DFT results

amorphous oxide with a metal composition of In:Ga:Zn = 5:1:3, O atom (bonded to 4 In at 2.18 to 2.47 Å), pristine, quenched model 1 by r²SCAN with semicore states (remark: such values missed their lab check; a learned potential made the glass) → ¹⁷O quadrupolar coupling constant C_Q 2.69 MHz
gas-phase reaction Mo(cyclo[CH2CHCHCHCHCHCH])(CO)2 + B(OH)(OSiH3)2 → MoH(cyclo[CH2CHCHCHCHCHCH])(OB(OSiH3)2)(CO)2, second reactant: a molecular model of boron's hydroxyl; surface modeled: silica by PW6B95-D3(BJ)//ωB97X-D3(BJ) (remark: not checked against measurements) → ΔHr(T = 298 K) -74.2 kJ mol⁻¹
NH2 adsorbed on Rh(111) precovered with 6.0 NH per nm², 1.01 nm² cell by rev-vdW-DF2 → net charge of the adsorbed species by Bader analysis -0.27 e, adsorption-induced work function change -0.32 eV, upper end of the adsorbate's harmonic vibrational spectrum 3436 cm^-1
low-density a-InGaZnO4 (ρ = 5.53 g/cm³), Ga atom (bonded to 4 O; to 5 O without the defect; 3.71 Å from the defect) at an O vacancy holding two H (charge 0; as two H on metals; the missing O was bonded to 3 In and 1 Ga; nearest metals Ga at 1.9 Å, In at 2.3 Å, In at 2.4 Å, In at 2.8 Å and In at 3.6 Å) by r2SCAN (remark: not checked against measurements; a learned potential made the glass; includes a lasting rearrangement of the glass; with the core hole its sign may differ) → ΔEB(Ga 1s, initial state) with respect to the pristine-film Ga average -0.14 eV, initial-state contribution to the Ga 1s binding energy shift, referenced to the same atom with no defect present -0.21 eV
Si4O5N2-on-silicon system with (001) substrate orientation, Si atom (bonded to 4 O at 1.62 to 1.63 Å; 1.8 Å from the defect's centre; 4.2 Å into the amorphous Si4O5N2 from the interface) at an N vacancy (charge -1; 3.0 Å into the amorphous Si4O5N2 from the interface) in a stack by PBEsol ΔSCF on HSE06 geometries (remark: atoms' shifts narrowly missed their lab check; one small model of the interface; atoms move off their sites; the frozen core made Si's shifts 12% too large in test molecules) → Si 2p binding energy shift with respect to the same atom without the defect -0.06 eV, Si 2p initial-state shift referenced to the same atom without the defect -0.17 eV, final-state contribution to the Si 2p core-level shift relative to the same atom without the defect 0.11 eV
hydroxylated α-Al2O3(0001), with 15.3 bridging OH per nm², gain peak (mostly the bend of OH bonded to two Al and Hf; the higher in wavenumber of 2 such) in the infrared difference spectrum (after less before, reacting groups only, field normal to the surface, 20 cm-1 line width) of the step O-H* + HfI4 → O-HfI3* + HI, 1.4 nm² cell by r²SCAN+rVV10 (remark: not checked against measurements; the product may have lower forms) → IR intensity gained per cell (single-line equivalent at equal height) 77 km/mol
mono-H-terminated Si(100)-(2×1) (one H bonded to each dimer atom), etch step F2(g) → 2 F (together on a further Si), with the surface's Si-Si and Si-H parted (the first reaction of F2 near the Si-Si dimer bond of (*Si)2(*SiH)SiF), 1.18 nm² slab cell by r²SCAN+rVV10 (remark: not checked against measurements) → E_ads before reaction (negative = bound) -0.14 eV
gas-phase reaction Si(OCH3)3(CH2CH2CH3) + B(OH)(OSiH3)2 → Si(OCH3)2(CH2CH2CH3)(OB(OSiH3)2) + CH3OH, second reactant: a molecular model of boron's hydroxyl; surface modeled: silica by ωB97X-D3(BJ) → r(Si–O) for the bond formed in the first product 1.66 Å, Si-O Mayer BO (bond formed, product 1) 1.03, Hirshfeld charge q(Si) at the first product's reaction site 0.54 e, H-O distance (new bond, second product) 0.96 Å, MBO(H–O) for the new bond in the second product 0.98
the reaction SiN(CH3)2* → N(CH3)2* + Si* on Si-terminated NbSi2(10-12) by r²SCAN+rVV10//rev-vdW-DF2 (remark: not checked against measurements) → surface reaction energy ΔE, each adsorbate in its own cell -0.18 eV
CH2C(CH)O* → CHCO* + CH2* on Cu(111) by optB88-vdW//rev-vdW-DF2 (remark: the same calculation in rev-vdW-DF2 missed its lab check) → barrier height from the adsorbed reactant to the transition state 0.99 eV
S–Ag pair (neutral atoms, isolated), pair energy minus the sum of the isolated-atom energies, lowest state found by scalar-relativistic r²SCAN (remark: not checked against measurements) → interaction energy at a separation of 1.2 Å 41.55 eV, interaction energy at a separation of 1.3 Å 26.07 eV, interaction energy at a separation of 1.4 Å 15.96 eV, interaction energy at a separation of 1.5 Å 9.251 eV, interaction energy at a separation of 1.6 Å 4.801 eV, interaction energy at a separation of 1.8 Å -0.005 eV
the reaction TiI3* → TiI2* + I* on Si/Ti-terminated Ti5Si3(0001) by rev-vdW-DF2 (remark: the saddle is mainly another motion than the bond's breaking) → length of the breaking Ti-I bond in the transition state 2.93 Å, modulus of the imaginary harmonic frequency of the transition structure on a rigid slab 10 cm^-1, net charge on the adsorbate at the saddle point (Bader partitioning) -0.43 e, ZPE correction to Ea,fwd 0.00 eV
amorphous oxide with a metal composition of In:Ga:Zn = 2:1:2, In atom (neighbours O at 2.07, 2.08, 2.14, 2.17 and 2.23 Å; nearest metal In at 3.26 Å), pristine, quenched model 2 by r²SCAN ΔSCF (remark: not checked against measurements; a learned potential made the glass) → XPS chemical shift ΔEb of the In 3d level relative to its mean in the defect-free film -0.01 eV
orthorhombic antipolar Hf0.5Zr0.5O2 (space group No. 61, Pbca) containing magnesium on 3.12% of its cation sites and charge-balancing oxygen vacancies on 1.56% of its O sites, coherent with the (111) plane of the polar phase at +3% biaxial strain, in its own most stable orientation, one SQS supercell (Zr16Hf15MgO63) by r²SCAN+rVV10 (remark: not checked against measurements) → film energy relative to the polar orthorhombic phase (Pca2_1) film 6.7 meV per formula unit
electron-attachment-induced C2H4 loss from gas-phase Pt(C2H4)(CO)2 giving Pt(CO)2⁻ by PBE0-D3(BJ)//ωB97X-D3(BJ) (remark: not checked against measurements) → minimum energy thermochemically required for the reaction at 0 K 0.16 eV
gas-phase dissociative ionization e⁻ + InMe(OH)2 → In(OH)2⁺ + CH3 + 2 e⁻ by CCSD(T)//ωB97X-D3(BJ) (remark: not checked against measurements) → minimum energy thermochemically required for the reaction at 0 K 10.40 eV